BaB4S7 (Pmn21) by DFT (r2SCAN) -> one-dimensional r.m.s. amplitude of vibration of barium atoms at 298 K 0.099 angstrom, one-dimensional r.m.s. amplitude of vibration of boron atoms at 298 K 0.078 angstrom, one-dimensional r.m.s. amplitude of vibration of sulfur atoms at 298 K 0.077 angstrom
HgBeTe₂ (Pna2₁) by r²SCAN+rVV10 -> one-dimensional r.m.s. amplitude of vibration of mercury atoms at 298 K 0.149 angstrom, one-dimensional r.m.s. amplitude of vibration of beryllium atoms at 298 K 0.116 angstrom, one-dimensional r.m.s. amplitude of vibration of tellurium atoms at 298 K 0.107 angstrom
Ti₂S (Pnnm) by DFT (r2SCAN) -> one-dimensional r.m.s. amplitude of vibration of titanium atoms at 298 K 0.063 angstrom, one-dimensional r.m.s. amplitude of vibration of sulfur atoms at 298 K 0.064 angstrom
copper tetraborate (Cmcm) by DFT (r2SCAN) -> one-dimensional r.m.s. amplitude of vibration of copper atoms at 298 K 0.063 angstrom, one-dimensional r.m.s. amplitude of vibration of boron atoms at 298 K 0.057 angstrom, one-dimensional r.m.s. amplitude of vibration of oxygen atoms at 298 K 0.059 angstrom
CuAlCr₄Se₈ (F-43m) by DFT (r2SCAN) -> one-dimensional r.m.s. amplitude of vibration of copper atoms at 298 K 0.104 angstrom, one-dimensional r.m.s. amplitude of vibration of aluminum atoms at 298 K 0.084 angstrom, one-dimensional r.m.s. amplitude of vibration of chromium atoms at 298 K 0.079 angstrom, one-dimensional r.m.s. amplitude of vibration of selenium atoms at 298 K 0.082 angstrom
ZnBe₃Se₄ (P-43m) by DFT (r2SCAN) -> one-dimensional r.m.s. amplitude of vibration of zinc atoms at 298 K 0.093 angstrom, one-dimensional r.m.s. amplitude of vibration of beryllium atoms at 298 K 0.095 angstrom, one-dimensional r.m.s. amplitude of vibration of selenium atoms at 298 K 0.079 angstrom
RbNdO₂ (R-3m) by DFT (r2SCAN) -> one-dimensional r.m.s. amplitude of vibration of rubidium atoms at 298 K 0.116 angstrom, one-dimensional r.m.s. amplitude of vibration of neodymium atoms at 298 K 0.073 angstrom, one-dimensional r.m.s. amplitude of vibration of oxygen atoms at 298 K 0.088 angstrom
cobalt orthosilicate (Fd-3m) by r²SCAN+U -> one-dimensional r.m.s. amplitude of vibration of cobalt atoms at 298 K 0.065 angstrom, one-dimensional r.m.s. amplitude of vibration of silicon atoms at 298 K 0.056 angstrom, one-dimensional r.m.s. amplitude of vibration of oxygen atoms at 298 K 0.069 angstrom
Sr₃Al₂Si₂ (Immm) by DFT (r2SCAN) -> one-dimensional r.m.s. amplitude of vibration of strontium atoms at 298 K 0.101 angstrom, one-dimensional r.m.s. amplitude of vibration of aluminum atoms at 298 K 0.097 angstrom, one-dimensional r.m.s. amplitude of vibration of silicon atoms at 298 K 0.098 angstrom
PbFeP₂O₇ (P2₁/c) by r²SCAN+U -> one-dimensional r.m.s. amplitude of vibration of lead atoms at 298 K 0.105 angstrom, one-dimensional r.m.s. amplitude of vibration of iron atoms at 298 K 0.089 angstrom, one-dimensional r.m.s. amplitude of vibration of phosphorus atoms at 298 K 0.077 angstrom, one-dimensional r.m.s. amplitude of vibration of oxygen atoms at 298 K 0.104 angstrom
BaFe₂(PO₄)₂ (P1) by r²SCAN+U -> one-dimensional r.m.s. amplitude of vibration of barium atoms at 298 K 0.099 angstrom, one-dimensional r.m.s. amplitude of vibration of iron atoms at 298 K 0.083 angstrom, one-dimensional r.m.s. amplitude of vibration of phosphorus atoms at 298 K 0.071 angstrom, one-dimensional r.m.s. amplitude of vibration of oxygen atoms at 298 K 0.092 angstrom
Sc₅Si₃ (P6₃/mcm) by DFT (r2SCAN) -> one-dimensional r.m.s. amplitude of vibration of scandium atoms at 298 K 0.080 angstrom, one-dimensional r.m.s. amplitude of vibration of silicon atoms at 298 K 0.083 angstrom
Ca₃AlAs₃ (Pnma) by DFT (r2SCAN) -> one-dimensional r.m.s. amplitude of vibration of calcium atoms at 298 K 0.103 angstrom, one-dimensional r.m.s. amplitude of vibration of aluminum atoms at 298 K 0.091 angstrom, one-dimensional r.m.s. amplitude of vibration of arsenic atoms at 298 K 0.091 angstrom
Ba₃Cr₂WO₉ (P6₃/mmc) by r²SCAN+U -> one-dimensional r.m.s. amplitude of vibration of barium atoms at 298 K 0.075 angstrom, one-dimensional r.m.s. amplitude of vibration of chromium atoms at 298 K 0.057 angstrom, one-dimensional r.m.s. amplitude of vibration of tungsten atoms at 298 K 0.050 angstrom, one-dimensional r.m.s. amplitude of vibration of oxygen atoms at 298 K 0.078 angstrom
CsYbS₂ (R-3m) by r²SCAN+rVV10 -> one-dimensional r.m.s. amplitude of vibration of cesium atoms at 298 K 0.125 angstrom, one-dimensional r.m.s. amplitude of vibration of ytterbium atoms at 298 K 0.085 angstrom, one-dimensional r.m.s. amplitude of vibration of sulfur atoms at 298 K 0.093 angstrom
KSn₂Cl₅ (I4/mcm) by r²SCAN+rVV10 -> one-dimensional r.m.s. amplitude of vibration of potassium atoms at 298 K 0.177 angstrom, one-dimensional r.m.s. amplitude of vibration of tin atoms at 298 K 0.172 angstrom, one-dimensional r.m.s. amplitude of vibration of chlorine atoms at 298 K 0.161 angstrom
Pd₅TlAs (P4/mmm) by DFT (r2SCAN) -> one-dimensional r.m.s. amplitude of vibration of palladium atoms at 298 K 0.084 angstrom, one-dimensional r.m.s. amplitude of vibration of thallium atoms at 298 K 0.082 angstrom, one-dimensional r.m.s. amplitude of vibration of arsenic atoms at 298 K 0.075 angstrom
LaNiSi₂ (Cmcm) by DFT (r2SCAN) -> one-dimensional r.m.s. amplitude of vibration of lanthanum atoms at 298 K 0.067 angstrom, one-dimensional r.m.s. amplitude of vibration of nickel atoms at 298 K 0.075 angstrom, one-dimensional r.m.s. amplitude of vibration of silicon atoms at 298 K 0.079 angstrom
BaNd2MnS5 (I4/mcm) by DFT (r2SCAN) -> one-dimensional r.m.s. amplitude of vibration of barium atoms at 298 K 0.113 angstrom, one-dimensional r.m.s. amplitude of vibration of neodymium atoms at 298 K 0.088 angstrom, one-dimensional r.m.s. amplitude of vibration of manganese atoms at 298 K 0.094 angstrom, one-dimensional r.m.s. amplitude of vibration of sulfur atoms at 298 K 0.106 angstrom
Ac2NiO4 (I4/mmm) by r²SCAN+U -> one-dimensional r.m.s. amplitude of vibration of nickel atoms at 298 K 0.077 angstrom, one-dimensional r.m.s. amplitude of vibration of actinium atoms at 298 K 0.072 angstrom, one-dimensional r.m.s. amplitude of vibration of oxygen atoms at 298 K 0.100 angstrom
RbNd₂CuS₄ (Cmcm) by DFT (r2SCAN) -> one-dimensional r.m.s. amplitude of vibration of rubidium atoms at 298 K 0.128 angstrom, one-dimensional r.m.s. amplitude of vibration of neodymium atoms at 298 K 0.088 angstrom, one-dimensional r.m.s. amplitude of vibration of copper atoms at 298 K 0.120 angstrom, one-dimensional r.m.s. amplitude of vibration of sulfur atoms at 298 K 0.097 angstrom
BaHfSi₃O₉ (P-6c2) by DFT (r2SCAN) -> one-dimensional r.m.s. amplitude of vibration of barium atoms at 298 K 0.110 angstrom, one-dimensional r.m.s. amplitude of vibration of hafnium atoms at 298 K 0.067 angstrom, one-dimensional r.m.s. amplitude of vibration of silicon atoms at 298 K 0.067 angstrom, one-dimensional r.m.s. amplitude of vibration of oxygen atoms at 298 K 0.094 angstrom
CsTmSiS₄ (P2₁2₁2₁) by r²SCAN+rVV10 -> one-dimensional r.m.s. amplitude of vibration of cesium atoms at 298 K 0.163 angstrom, one-dimensional r.m.s. amplitude of vibration of thulium atoms at 298 K 0.102 angstrom, one-dimensional r.m.s. amplitude of vibration of silicon atoms at 298 K 0.099 angstrom, one-dimensional r.m.s. amplitude of vibration of sulfur atoms at 298 K 0.110 angstrom
Ru2Si3 (Pbcn) by DFT (r2SCAN) -> one-dimensional r.m.s. amplitude of vibration of ruthenium atoms at 298 K 0.050 angstrom, one-dimensional r.m.s. amplitude of vibration of silicon atoms at 298 K 0.081 angstrom